Simulation summary

compound & space group & functional & ρ [g/cm3] & E_compound − E_competing phases [meV/atom] & E_coh per atom [eV per atom] & total density of states (TDOS) at EF [per eV per atom] \\
\hline
monoclinic Pt5Ca6 & C2/m, #12 & DFT (r2SCAN) & 7.43 & 46 & 4.62 & 0.28 \\